Computed values

At the CCSD(T)//ωB97X-D3(BJ) level, the gas-phase dissociation SeH(NEt2) → SeH + NEt2 (remark: not checked against measurements) shows a bond dissociation energy at 0 K of 2.03 eV. At the B2GP-PLYP-D3(BJ)//ωB97X-D3(BJ) level, the pyridine-ligated WCl$_{5}$ losing atomic Cl in the gas phase to form WCl$_{4}$(py) (py: pyridine) (remark: not checked against measurements) shows a bond dissociation energy at 0 K of 2.89 eV. According to ωB97M-V//ωB97X-D3(BJ), the gas-phase dissociation BMe3(thf) → BMe2(thf) + CH3 (thf: tetrahydrofuran) (remark: not checked against measurements) has a bond dissociation energy at 0 K of 4.33 eV. At the CCSD(T)//ωB97X-D3(BJ) level, CoBr(CO)$_{3}$ → CoBr(CO)$_{2}$ + CO (gas phase) (remark: not checked against measurements; some of this molecule's thresholds have a large triples correction; a ground state's spin is unsure) shows a bond dissociation energy at 0 K of 1.08 eV. According to CCSD(T)//ωB97X-D3(BJ), the gas-phase dissociation SnCl2(OiPr) → SnCl(OiPr) + Cl (remark: not checked against measurements) has a bond dissociation energy at 0 K of 1.74 eV. According to ωB97M-V//ωB97X-D3(BJ), the gas-phase dissociation Pt(NH2)(acac) → Pt(NH2) + acac (acac: acetylacetonato) (remark: not checked against measurements) has a bond dissociation energy at 0 K of 3.50 eV. According to ωB97M-V//ωB97X-D3(BJ), the gas-phase dissociation YEt2(NH2) → YEt2 + NH2 (remark: not checked against measurements) has a bond dissociation energy at 0 K of 4.36 eV. At the B2GP-PLYP-D3(BJ)//ωB97X-D3(BJ) level, the gas-phase dissociation Fe(dmbd)(CO)3 → Fe(dmbd)(CO)2 + CO (dmbd: 2,3-dimethylbutadiene) (remark: not checked against measurements; the double hybrid and the other functionals disagree; a ground state's spin is unsure; spin-contaminated) shows a bond dissociation energy at 0 K of 3.60 eV. At the PBE0-D3(BJ)//ωB97X-D3(BJ) level, the gas-phase dissociation Sb(NEtMe)2(OH) → Sb(NEtMe)(OH) + NEtMe (remark: not checked against measurements) shows a bond dissociation energy at 0 K of 2.29 eV. At the PBE0-D3(BJ)//ωB97X-D3(BJ) level, the gas-phase dissociation NbCl5(C2H4) → NbCl4(C2H4) + Cl (remark: not checked against measurements) shows a bond dissociation energy at 0 K of 2.81 eV. According to B2GP-PLYP-D3(BJ)//ωB97X-D3(BJ), removal of the hexamethyldisilazide ligand from AsH$_{2}$(hmds) in the gas phase, leaving AsH$_{2}$ (hmds: bis(trimethylsilyl)amido) (remark: not checked against measurements) has a bond dissociation energy at 0 K of 3.00 eV. According to ωB97M-V//ωB97X-D3(BJ), the gas-phase dissociation MgCp(OtBu) → Mg(OtBu) + Cp (remark: not checked against measurements) has a bond dissociation energy at 0 K of 3.59 eV. According to PBE0-D3(BJ)//ωB97X-D3(BJ), the gas-phase dissociation ScEt3 → ScEt2 + C2H5 (remark: not checked against measurements) has a bond dissociation energy at 0 K of 2.76 eV. According to B2GP-PLYP-D3(BJ)//ωB97X-D3(BJ), the gas-phase dissociation LaCl2(NEt2) → LaCl(NEt2) + Cl (remark: not checked against measurements) has a bond dissociation energy at 0 K of 5.33 eV. According to PBE0-D3(BJ)//ωB97X-D3(BJ), the gas-phase dissociation Co(MeCp)(C4H6) → Co(MeCp) + 1,3-C4H6 (ligand: butadiene) (remark: not checked against measurements) has a bond dissociation energy at 0 K of 2.45 eV. At the ωB97M-V//ωB97X-D3(BJ) level, the gas-phase dissociation TeH(NHtBu) → Te(NHtBu) + H (remark: not checked against measurements) shows a bond dissociation energy at 0 K of 2.53 eV. At the r²SCAN-D4//ωB97X-D3(BJ) level, the gas-phase dissociation Y(NHMe)3 → Y(NHMe)2 + NHMe (remark: not checked against measurements) shows a bond dissociation energy at 0 K of 3.57 eV. According to PBE0-D3(BJ)//ωB97X-D3(BJ), the gas-phase dissociation Hf(OMe)3(OSiMe3) → Hf(OMe)3 + OSiMe3 (remark: not checked against measurements) has a bond dissociation energy at 0 K of 5.78 eV. According to CCSD(T)//ωB97X-D3(BJ), the gas-phase dissociation RuCpH(CO) → RuH(CO) + Cp (remark: not checked against measurements; some of this molecule's thresholds have a large triples correction) has a bond dissociation energy at 0 K of 4.02 eV. According to B2GP-PLYP-D3(BJ)//ωB97X-D3(BJ), the gas-phase dissociation SeCl(NEt2) → Se(NEt2) + Cl (remark: not checked against measurements) has a bond dissociation energy at 0 K of 2.46 eV. According to PBE0-D3(BJ)//ωB97X-D3(BJ), the gas-phase dissociation Y(NH2)(NMe2)2 → Y(NMe2)2 + NH2 (remark: not checked against measurements) has a bond dissociation energy at 0 K of 3.99 eV. At the CCSD(T)//ωB97X-D3(BJ) level, the gas-phase dissociation AcOtBu → (CH3)3COCO + CH3 (parent molecule: tert-butyl acetate) (remark: not checked against measurements) shows a bond dissociation energy at 0 K of 3.92 eV. According to r²SCAN-D4//ωB97X-D3(BJ), NbF$_{5}$·THF(g) → NbF$_{4}$·THF(g) + F(g) (thf: tetrahydrofuran) (remark: not checked against measurements) has a bond dissociation energy at 0 K of 5.69 eV. At the CCSD(T)//ωB97X-D3(BJ) level, the gas-phase dissociation TiCpBr2 → TiCpBr + Br (remark: not checked against measurements; some of this molecule's thresholds have a large triples correction) shows a bond dissociation energy at 0 K of 3.86 eV.